DFT results

- ordered AlP0.5Sb0.5 in #160: PET-OMAD-S (machine-learned potential) (remark: without LO-TO splitting) highest phonon wavenumber at q = 0 (without LO–TO splitting) 410 cm⁻¹
- intermetallic NbWAl6 in #65: MACE-MPA-0 (machine-learned potential) (remark: without LO-TO splitting) highest phonon wavenumber at q = 0 (without LO–TO splitting) 368 cm⁻¹
- In3GaSe4 in P3m1: SevenNet-l3i5+D3(BJ) (machine-learned potential) (remark: without LO-TO splitting) highest phonon wavenumber at q = 0 (without LO–TO splitting) 250 cm⁻¹
- BiSbSe3 in #160: SevenNet-l3i5+D3(BJ) (machine-learned potential) (remark: without LO-TO splitting) highest phonon wavenumber at q = 0 (without LO–TO splitting) 189 cm⁻¹